Computed values

Q: What does DFT-r2SCAN give for the metal with the most spin at an O vacancy (charge +1) in indium gallium oxide (amorphous, 1 In per 2 Ga) (remark: not checked against measurements; a learned potential made the glass; this method's Ga and In couplings were 30 to 70% too small in two measured radicals; the isotropic part lacks core polarization; such forms are almost never the stable ones; some sites may ionize in a larger cell)?
A: The isotropic ¹¹⁵In hyperfine coupling (mean over 6 sites where that is In) is 3605 MHz, the isotropic ¹¹⁵In hyperfine coupling (lowest of 6 sites where that is In) is 1585 MHz, the isotropic ¹¹⁵In hyperfine coupling (highest of 6 sites where that is In) is 6219 MHz, the scatter (1σ) of the isotropic ¹¹⁵In hyperfine coupling (over 6 sites where that is In) is 1781 MHz, the isotropic ⁶⁹Ga hyperfine coupling (mean over 19 sites where that is Ga) is 1867 MHz and the isotropic ⁶⁹Ga hyperfine coupling (lowest of 19 sites where that is Ga) is 955 MHz.

Q: What does DFT-r2SCAN give for N on O's site in amorphous InGaZnO4 of low density (5.53 g/cm³) (at an O site originally bonded to In at 2.13 Å, In at 2.16 Å, In at 2.22 Å, In at 2.34 Å) (remark: a learned potential made the glass; not checked against measurements, and a related check on crystals missed; a single hole may be bound too weakly; one site in one model)?
A: The effective correlation energy U is 0.10 eV.

Task: estimate the RPBE on rescaled r²SCAN geometries result for an unsupported (0001) film with a thickness of 2.38 nm, made of hexagonal Os [P63/mmc] (11-atomic-layer-thick film) (remark: not checked against measurements).
Answer: excess energy over the bulk crystal (0 K) 0.208 eV/atom and excess energy per nominal surface area (0 K) 2.77 J/m²

Task: estimate the r²SCAN on HSE06 geometries result for Ag_{Si} in α-quartz SiO2 (charge 0, spin 1/2, about C2 symmetry, nucleus: O with 2 Si at 1.61 Å, 2.57 Å from the atom with the most spin, mean of 2 alike) (remark: HSE06, which gave the structure, may spread the hole too far; in a test radical the isotropic part was over 25% off the all-electron value).
Answer: isotropic ¹⁷O hyperfine coupling a -8.86 MHz and axial ¹⁷O hyperfine coupling b (A∥ = a + 2b) -3.71 MHz

Q: What does transition-state theory with Eckart tunneling on r²SCAN-D4//ωB97X-D3(BJ) give for the gas-phase reaction CH3CH2OH + SiH(NH2)3 → H2 + Si(NH2)3(OCH2CH3) (second reactant: a molecular model of a hydride on nitride; surface modeled: silicon nitride) (remark: not checked against measurements)?
A: The log10 of the rate constant in cm³ molecule⁻¹ s⁻¹ (100 °C, high-pressure limit) is -27.9, the log10 of the rate constant in cm³ molecule⁻¹ s⁻¹ (200 °C, high-pressure limit) is -25.3, the log10 of the rate constant in cm³ molecule⁻¹ s⁻¹ (300 °C, high-pressure limit) is -23.6 and the log10 of the rate constant in cm³ molecule⁻¹ s⁻¹ (400 °C, high-pressure limit) is -22.3.

Task: estimate the transition-state theory on optB88-vdW//r²SCAN+rVV10 result for methoxo(methyl)bis(methylcyclopentadienyl)hafnium adsorbed on a full inhibitor layer of butanal (bound by butanal → C4H7O* + ½ H2; 4.0 per nm²) on bare W(110) (1.48 nm² cell, gas at 10 Pa) (remark: not checked against measurements; with estimated vibrations).
Answer: log10 of the equilibrium fractional coverage by the intact molecule, ignoring reactions (250 °C) -6.6

Q: What does G0W0 from r²SCAN + r²SCAN relaxation energies give for Cl_{i} in 2H-AlN (remark: a lower state may be missing; not converged with the cell's size; the host's gap may be too narrow; not checked against measurements)?
A: The transition level above valence band (+1/-1) is 3.38 eV.

Q: What does optB88-vdW//rev-vdW-DF2 give for the NH2 + O → NH + OH reaction with all species adsorbed on Al/Ir-terminated IrAl(110) (remark: the same calculation in rev-vdW-DF2 missed its lab check)?
A: The activation barrier from the separately adsorbed reactants is 1.07 eV.

Task: estimate the rev-vdW-DF2 result for SiClN(CH3)2 adsorbed on Ni/Si-terminated NiSi(111) (remark: the surface itself rearranges).
Answer: net Bader charge on the adsorbate -0.40 e, work function change on adsorption (one adsorbate per 1.16 nm²) -0.59 eV and highest harmonic wavenumber of the adsorbate 3028 cm-1

Task: estimate the rev-vdW-DF2 result for CH2C(O)CHC* + O* → CHC(O)CHC* + OH* on Mo(110) (remark: this method missed its lab check).
Answer: activation barrier from the separately adsorbed reactants 1.59 eV

Q: What does scalar-relativistic MP2 give for a pair of neutral Ge and Rb atoms in vacuum (lowest-energy state found, classical scattering from the repulsive branch, as a function of c.m. collision energy) (remark: not checked against measurements)?
A: The momentum-transfer cross section (at 100 eV) is 4.42 Å², the momentum-transfer cross section (at 300 eV) is 2.63 Å², the momentum-transfer cross section (at 1000 eV) is 1.42 Å² and the momentum-transfer cross section (at 3000 eV) is 0.748 Å².

Q: What does r²SCAN+rVV10 on r²SCAN geometries give for an interstitial Sn atom in amorphous hydrogenated silicon nitride, a-SiN:H, containing 20 at.% H (q = 0 e, averaged over the simulation cells) (remark: not checked against measurements; the glass is a bond-switching model; a lower path may be missing; the guest binds to a flaw of the glass in some cells)?
A: The barrier to migrate 10 Å from its lowest site is 3.08 eV.

Task: estimate the transition-state theory with Eckart tunneling on ωB97M-V//ωB97X-D3(BJ) result for the protonolysis reaction WCl6(g) + HCOOH(g) → W(HCOO)Cl5(g) + HCl(g) (remark: this method missed its lab check on rates; part of the path wasn't followed, so the barrier may be higher).
Answer: log10 of the rate constant in cm³ molecule⁻¹ s⁻¹ (100 °C, high-pressure limit) -26.1, log10 of the rate constant in cm³ molecule⁻¹ s⁻¹ (200 °C, high-pressure limit) -23.6, log10 of the rate constant in cm³ molecule⁻¹ s⁻¹ (300 °C, high-pressure limit) -21.9 and log10 of the rate constant in cm³ molecule⁻¹ s⁻¹ (400 °C, high-pressure limit) -20.7

Q: What does HSE06-D3(BJ)//r²SCAN+rVV10 give for the reaction H* + H* → H2(g) (recombinative desorption) at neighbouring atoms of two dimers in one row (Si-H and Ge-H) on H-terminated Si0.75Ge0.25(001)-(2×1), pseudomorphically strained to Si (−1.0%) (2.36 nm² surface cell) (remark: r2SCAN+rVV10 missed its lab check on barriers; one random arrangement of the alloy)?
A: The activation barrier is 2.03 eV, the reverse barrier (from the adsorbed products) is 0.02 eV and the overall barrier (largest rise from any state to a later one, desorption included) is 2.09 eV.

Task: estimate the ωB97M-V/C-PCM//B3LYP-D4 result for the removal of residual Cl from SiO2 via Si–Cl cleavage by OH⁻(aq) in the cluster model Si(OSiH3)(OH)2-Cl (reactants plus 3 explicit H2O, etchant conc. 1 M, direct non-adduct route) (remark: this method missed its lab check).
Answer: Gibbs energy barrier at 25 °C (largest rise from the reactants or any minimum reached first) 44.6 kJ/mol and log10 of the Eyring rate per bond in s⁻¹ (25 °C, 1 mol/L of etchant) 5.0

Task: estimate the r²SCAN on HSE06 geometries result for Cu_{Hf} in monoclinic HfZrO4 [Pc] (polar orthorhombic phase, Hf and Zr in alternate (001) planes, charge -1, spin 1, about C1 symmetry, nucleus: O with 1 Cu at 2.07 Å, 2 Zr at 2.14 to 2.28 Å and 1 Hf at 2.25 Å, 2.07 Å from the atom with the most spin) (remark: in a test radical the isotropic part was over 25% off the all-electron value).
Answer: isotropic ¹⁷O hyperfine coupling a -24.8 MHz and axial ¹⁷O hyperfine coupling b (A∥ = a + 2b) -11.0 MHz